Computed values

[PBEsol on rescaled r2SCAN geometries] AlRu (Pm-3m), interstitial He (He_i), under 1 bar of He, if no compound forms (remark: not checked against measurements): log10 of the helium solubility (atoms per host atom) at 100 °C = -67.2, log10 of the helium solubility (atoms per host atom) at 400 °C = -39.9, log10 of the helium solubility (atoms per host atom) at 800 °C = -27.3
[RPBE on rescaled r2SCAN geometries] W (Im-3m), He trapped at a vacancy, vacancies in equilibrium, under 1 bar of He, if no compound forms (remark: not checked against measurements): log10 of the helium solubility (atoms per host atom) at 100 °C = -73.7, log10 of the helium solubility (atoms per host atom) at 400 °C = -43.6, log10 of the helium solubility (atoms per host atom) at 800 °C = -29.6